First-principles data

Q: What does DFT-r2SCAN give for Nb3Ru4Ge (R-3m)?
A: The imaginary part of the interband dielectric function at 3 eV is 29 and the imaginary part of the interband dielectric function at 5 eV is 16.

Task: estimate the DFT-r2SCAN result for Sc3CuAl3Sn2 (P-62m).
Answer: imaginary part of the interband dielectric function at 0.5 eV 22, imaginary part of the interband dielectric function at 0.75 eV 15, imaginary part of the interband dielectric function at 1 eV 27, imaginary part of the interband dielectric function at 1.25 eV 25, imaginary part of the interband dielectric function at 1.5 eV 27 and imaginary part of the interband dielectric function at 2 eV 24